Calculated properties

Within r²SCAN on r²SCAN+rVV10 geometries, a freestanding (010)-oriented HfO2 thin film 6 cation layers thick, cut from the ferroelectric orthorhombic Pca2_1 phase (polar axis: c, adsorbed HCl: 2 per face, cell area: 26 Å²) (remark: not checked against measurements; sensitive to the arrangement of H) is found to have an absolute electrostatic potential energy difference between the vacuum regions on either side of the slab of 0.00 eV.
a free-standing (-101) film of 8 cation layers cut from monoclinic (P21/c) Hf0.5Zr0.5O2 (Hf and Zr in alternate planes, with 3 NH3 taken up on each face per 35 Å² cell) was studied in r²SCAN on r²SCAN+rVV10 geometries (remark: not checked against measurements; some molecules are loosely bound and turn easily; sensitive to the arrangement of H), where its absolute electrostatic potential energy difference between the vacuum regions on either side of the slab equals 0.00 eV.
a freestanding ZrO2 membrane with (110) faces and 6 cation layers, derived from the tetragonal P42/nmc polymorph (hkl in the 3.6 × 3.6 × 5.2 Å cell setting, NH-for-O substitution at 1 per 26 Å² on each face) was studied in HSE06 on r²SCAN+rVV10 geometries (remark: not checked against measurements; it may have no barrier to the lower form; sensitive to the arrangement of H; only metastable), where its absolute electrostatic potential energy difference between the vacuum regions on either side of the slab equals 0.01 eV and its ionisation potential shift relative to the clean slab (measured from the bulk valence band maximum, averaged over the two faces) equals -0.98 eV.